formula  case  theory  result
antipolar Pbca-HfO2 with 6.25% of the host cations replaced by barium and 12.5% by tantalum  no applied stress, one SQS realization with cell contents Hf26Ta4Ba2O64  r2SCAN+rVV10  mean Bader charge of Ta 3.02 e; mean Bader charge of Hf 2.73 e; mean Bader charge of Ba 1.53 e; mean Bader charge of O -1.34 e
magnesium and tantalum co-doped o-Hf0.5Zr0.5O2 (Pbcn), dopant contents 3.12% Mg and 6.25% Ta of cation sites  no applied stress, one SQS realization with cell contents Zr15Hf14Ta2MgO64  r2SCAN+rVV10  mean Bader charge of Ta 3.06 e; mean Bader charge of Hf 2.74 e; mean Bader charge of Zr 2.70 e; mean Bader charge of Mg 1.77 e; mean Bader charge of O -1.35 e